First-principles data

## beta-trisilicon tetranitride, (Ti_{Si} + V_{N}) complex, on the N site with 3 Si neighbours at a mean 1.73 Å, net spin 0 μB at charge +1 and 1 μB at charge 0
HISS results
total mass-weighted distortion ΔQ (+1/0): 1.33 amu^½ Å
largest atom displacement on changing charge state, +1/0: 0.16 Å